First-principles data

hydrolytic cleavage of the silicon–germanium bond of the SiGe model compound Si(OH)3-GeH3 facilitated by aqueous NH3, plus 3 explicit H2O, etchant conc. 1 M, proceeding associatively on a path other than the lowest found; PBE0-D3(BJ)/SMD//B3LYP-D4 (remark: this method missed its lab check; ωB97M-V's barriers for Ge and SiGe are far above those from measured etch rates); Gibbs free energy of activation ΔG‡ at 25 °C for the greatest climb from the reactants or any previously reached minimum 59.2 kJ mol⁻¹